crystal, symmetry, case, theory, remark, result
tetragonal Y₅NiTe₄, "I4/m, tetragonal", -, vdW-DF3-opt2, -, volume 27.5 Å³ per atom
tetragonal HfRh₆Sn, "P4/mmm, tetragonal", "Pb_Sn, 1-in-4 replacement", BEEF-vdW, doubtful: it includes the strain energy of another functional's geometry, substitution energy 1.21 eV
orthorhombic CuBiS₂, "Fdd2, orthorhombic", "(100)-oriented surface, film thickness 9.5 Å", DFT-HSE06, -, ionization energy 5.00 eV
cubic MnCo₇, "Fm3̄m, cubic", "neutral Heᵢ, calculated in a cell of 32 atoms", DFT-r2SCAN, -, density of states within about 0.4 eV of the Fermi level 0.706 states/eV per atom; spin polarisation near the Fermi level -59.62 %; net spin moment of the cell 63.57 μB; largest spin moment on one atom 3.397 μB
MgBe2N2, P-3m1, "neutral Mg vacancy, 45-atom cell, from the pure elements", DFT-PBEsol, -, formation energy 5.06 eV
ScZr4Ni5Sn5, R3m, "neutral Zr-on-Sn antisite (site 3 of 5), 45-atom cell", DFT-r2SCAN, "doubtful: the average over energy may be far from the value at the Fermi level itself, and can even change the other way", density of states within about 0.4 eV of the Fermi level 0.399 states/eV per atom
rhombohedral BiAs₃, "R3̄m, rhombohedral", "(0001)-oriented surface, film thickness 3.7 Å", DFT (LDA), -, electron affinity 4.60 eV
monoclinic Ni₅Si, "C2/m, monoclinic", -, r²SCAN-L, -, density of states within about 0.4 eV of the Fermi level 1.114 states/eV per atom; spin polarisation near the Fermi level -26.53 %; largest spin moment on one atom 0.301 μB